Formula, Space group, System, measured, Functional, Remark, Result
Ag2 Ca1 S2, No. 164, -, -, r2SCAN, -, calculated smallest valence-to-conduction band gap at the same k-point 1.279 eV
KCuTe, -, "(11-20) film, about 11 Å thick (on the ordered crystal's own axes), with Rb for the outermost K", -, HSE06, -, calculated smallest valence-to-conduction band gap at the same k-point 2.236 eV
Bi2 Sb4 Se3 Te6, No. 8, -, -, HSE06+D3(BJ), -, calculated smallest valence-to-conduction band gap at the same k-point 0.439 eV; hole conductivity effective mass (directional harmonic mean) 0.141 mₑ
Br3 Cd1 Tl1(010), No. 62, film thickness 8.2 Å, -, HSE06, doubtful: a label or description may not fit the structure that was computed, calculated smallest valence-to-conduction band gap at the same k-point 4.602 eV
Cd1 Na1 O2 Rb1, -, "(001) slab, ~7 Å thick, indexed on the ordered crystal's axes, outermost Rb replaced by K", -, HISS, -, calculated smallest valence-to-conduction band gap at the same k-point 3.316 eV
tetragonal BaO2, I4/mmm, "(100) surface, 15.1 Å film", -, GLLB-SC, -, calculated smallest valence-to-conduction band gap at the same k-point 5.090 eV
Al1 O6 Sc1 Y2(11-20), No. 148, film thickness 10.9 Å, -, HSE06, -, calculated smallest valence-to-conduction band gap at the same k-point 5.291 eV
Br6 Cs2 Hg1 Pt1(100), No. 139, film thickness 15.6 Å, -, HSE06, -, calculated smallest valence-to-conduction band gap at the same k-point 2.108 eV
alpha-calcium fluoride(311), -, film thickness 9.8 Å, "bulk CaF2 (fluorite, Fm-3m): smallest direct gap 11.7 eV (single crystal, Γ15-Γ1 interband transition, above exciton peak, reflection spectra)", r2SCAN+D4, -, calculated smallest valence-to-conduction band gap at the same k-point 6.733 eV
As2 In3 Sb1(110), No. 36, film thickness 4.3 Å, -, HSE06, -, calculated smallest valence-to-conduction band gap at the same k-point 2.487 eV
Rb2Cu2HfTe4, C2/m, "(110) surface, 11.9 Å film", -, PBEsol, -, calculated smallest valence-to-conduction band gap at the same k-point 0.547 eV
Cu2 Li2 S4 Ti1(001), No. 121, film thickness 5.6 Å, -, HSE06, -, calculated smallest valence-to-conduction band gap at the same k-point 3.115 eV